Simulation summary

formula	system	functional	remark	result
gas-phase ligand-exchange reaction IrCl3 + SiH3N(CH3)2 → Ir(N(CH3)2)Cl2 + SiH3Cl	-	ωB97M-V//ωB97X-D3(BJ)	not checked against measurements; strong spin-orbit coupling is left out	enthalpy of the singlet transition state relative to the separated reactants at 298 K -65.3 kJ mol⁻¹
Ge3≡Ge• dangling bond near the Al2O3/Ge(001) interface	0.6 Å into the Ge from interface 2, the lower (001) face of Ge against Al2O3, total charge 0, reaction: among the atoms of Ge• + HCl, a step that breaks O-Al, Al-Cl, O-H and Al-Cl and forms Ge-Cl, Ge-H and Al-O	LC-ωPBE	one path at one site in one model; not checked against measurements	energy of the reaction-path starting point relative to the neutral dangling bond and HCl at infinite separation -1.21 eV; formation energy of the final state from the neutral dangling bond and gas-phase HCl 0.89 eV